DFT results

amorphous InGaZnO_x (In/Ga/Zn molar ratio 5/1/3), O atom (bonded to 4 In; 3.99 Å from the defect) at an O vacancy holding two H (charge 0; as two H on metals; the missing O was bonded to 3 In and 1 Zn; nearest metals In at 1.9 Å, In at 2.5 Å, In at 2.5 Å, Zn at 2.6 Å and In at 3.6 Å) / r²SCAN (remark: such values missed their lab check; a learned potential made the glass; the sign means little, as η is near 1) / electric quadrupole coupling constant C_Q of the O-17 nucleus 3.05 MHz / EFG asymmetry parameter η 0.90
V_O + 2 H near the a-HfO2/a-InGa3Zn2O8 interface, at a depth of 2.0 Å in amorphous HfO2 from interface 1 / HISS (remark: one site in one model; not checked against measurements) / passivation energy gain relative to 2 free H atoms (positive = bound), for charge 0 both with and without the added atoms 5.93 eV
C2H4 on amorphous Si3N4 bearing NH2 and NH at 4.3 and 4.3 per nm², respectively, coverage 0.86 per nm², reacted: 1 of its C on 1 Si, 1 of its C on 1 N, inserted into a surface bond, and in the surface 1 Si-N bond opened / r²SCAN+rVV10 (remark: not checked against measurements; one small patch, and a learned potential made the glass; the surface is metastable, as it has a lower form; other products may be lower) / reactive adsorption energy relative to the gas-phase molecule (negative = exothermic) -0.56 eV
reaction cyclo[CH2CHCHCHCHCH]* → C6H6* + H* on Si-terminated Mo3Si(110) / rev-vdW-DF2 (remark: this method missed its lab check) / ETS − EIS, with the adsorbed reactant as initial state 1.14 eV